According to transition-state theory on HSE06-D3(BJ)//r²SCAN+rVV10, the reaction [C4H10O3P]* + Mo(cht)(CO)3 → [C4H10O3P]Mo(cht)(CO)2* + CO (Mo(cht)(CO)3 = tricarbonyl(cycloheptatriene)molybdenum) at a full inhibitor layer of butylphosphonic acid (bound by BuPO3H2 + OH* → PC4H10O3* + H2O; 5.4 per nm²) on amorphous Al2O3 with 7.2 OH/nm² (surface cell area 1.11 nm², p = 10 Pa) (remark: not checked against measurements; a higher saddle may lie on the way; from a constrained structure, not a true saddle; one patch of a glass that a learned potential made; the reference layer relaxed to a lower form; the slab has a lower form; with estimated vibrations) has an activation energy of the reaction from the adsorbed state, from the local Arrhenius slope at 250 °C of 2.96 eV, a lg(k/s⁻¹) for the reaction starting from the adsorbed state, 250 °C of -16.7, a decadic logarithm of the reverse reaction rate constant, k in s⁻¹, at 250 °C of 8.8 and a log10 γ (γ = reaction probability per collision) at 250 °C of -28.8.
At the B2GP-PLYP-D3(BJ)//ωB97X-D3(BJ) level, the gas-phase dissociation FeH2(CO)4 → FeH(CO)4 + H (remark: not checked against measurements) shows a ΔE_diss(0 K) of 2.68 eV.